DFT results

1. monoclinic hafnium oxide, niobium–magnesium complex (Nb(Hf)–Mg(Hf)), charge -1, atom: Mg with 7 O at 2.05 to 2.44 Å, part of the defect: HSE06 ΔSCF on r2SCAN geometries (remark: such values missed their lab check, which had only other elements; the frozen core may make Mg's shifts 10 to 20% too large) Mg 2p XPS chemical shift vs. Mg on the Hf site (q = -2) 0.39 eV
2. β-silicon nitride, silicon–magnesium complex (Si(N)–Mg(Si)), charge -1, on the N site with 3 Si at 1.73 Å, atom: Mg with 4 N at 1.92 to 2.50 Å and 1 Si at 2.50 Å, part of the defect: PBEsol ΔSCF on r2SCAN geometries (remark: such values missed their lab check, which had only other elements; the frozen core may make Mg's shifts 10 to 20% too large) Mg 2p XPS chemical shift vs. Mg on the Si site (q = -2) 1.14 eV
3. hexagonal boron nitride, vacancy–magnesium complex (Va(N)–Mg(B)), at the measured lattice, charge 0, atom: Mg with 3 N at 1.90 to 2.29 Å and 2 B at 2.44 Å, part of the defect: HSE06 ΔSCF on r2SCAN geometries (remark: such values missed their lab check, which had only other elements; the frozen core may make Mg's shifts 10 to 20% too large) Mg 2p XPS chemical shift vs. Mg on the B site (q = -1) 1.95 eV
4. zinc-blende gallium arsenide (F-43m, #216), magnesium–arsenic complex (Mg(Ga)–As(Ga)), charge -1, atom: Mg with 4 As at 2.53 to 2.55 Å, part of the defect: r2SCAN ΔSCF (remark: such values missed their lab check, which had only other elements; one k-point can split like atoms by about 0.3 eV; the frozen core may make Mg's shifts 10 to 20% too large) Mg 2p XPS chemical shift vs. Mg on the Ga site (q = -1) 0.12 eV, Mg 2p BE shift due to initial-state effects, relative to the Mg-on-Ga defect at q = -1 0.13 eV, final-state contribution to the Mg 2p core-level shift relative to Mg on the Ga site in charge state -1 -0.01 eV